Al6Ge5 (R-3c)
functional: DFT (r2SCAN)
formation energy per atom: 0.04 eV atom⁻¹